crystal, space group, method, ΔH_f [eV per atom], experiment
Li2S2, P42/mnm, DFT-r2SCAN, -1.08, -
PtAu2Br6, P-31m, rev-vdW-DF2, -0.08, -
ordered K₀.₅Na₀.₅N₃, P4/mcc, DFT-PBEsol, -0.16, -
NaIrS₂, P3̄m1, DFT-PBE, -0.70, -
RbKO2, P-62m, DFT-HSE06, -0.97, -
Mg7Zn2Te3O18, C2/c, DFT-r2SCAN, -2.14, -
Sr₂RuRh₃, R3̄m, DFT-PBEsol, -0.05, -
Pd₂PtTe₄, R3̄m, vdW-DF-cx, -0.34, -
AcAgBi2, I4/mmm, DFT-r2SCAN, -0.66, -
PrMgAu₂, P6₃/mmc, DFT-r2SCAN, -0.79, -
KBa₂Bi₃O₉, P3̄m1, DFT-r2SCAN, -1.77, -
NaTl2AlF6, Fm-3m, r²SCAN+rVV10, -3.02, -
BaRhBi₃, I4mm, DFT-r2SCAN, -0.51, -
Pd₂BeZn, P4/mmm, DFT-PBEsol, -0.60, -
SrSbH, P4/nmm, DFT-PBEsol, -0.58, -
ZrSCl, P3m1, r²SCAN+rVV10, -1.83, -
N-phase NaNbO₃, -, DFT-r2SCAN, -2.76, NaNbO3 (Pbcm): formation enthalpy -1315.9 kJ/mol (298 K)
α-Mg₃Sb₂, -, DFT-r2SCAN, -0.50, formation enthalpy -71.7 kcal/mol (298 K)
InAlP2S8, P222, optB86b-vdW, -0.43, -
SrCd₆Bi, P4/mmm, DFT-PBE, -0.17, -
Li6TlPo, R-3m, DFT-r2SCAN, -0.48, -
LaZnSbO, P4/nmm, DFT-HSE06, -1.88, -
Na₂PdSe₂, Cmcm, DFT-r2SCAN, -0.94, -
CsGaH₃, C2/m, r²SCAN+rVV10, -0.29, -
BaHf4S8, R3m, DFT-r2SCAN, -1.93, -
BaY₂NiO₅, Immm, r²SCAN+U, -3.13, -
SrTiCl6, P1, DFT-r2SCAN, -2.18, -
YOsBeH6, F-43m, DFT-PBEsol, -0.20, -
CaCd₂As₂, P3̄m1, DFT-r2SCAN, -0.74, -
CsCl-type RhBe, -, DFT-PBE, -0.60, -
Rb4Li2CdTe4, Amm2, r²SCAN+rVV10, -1.07, -
Hg₃(BO₃)₂, R3̄c, DFT-PBEsol, -1.33, -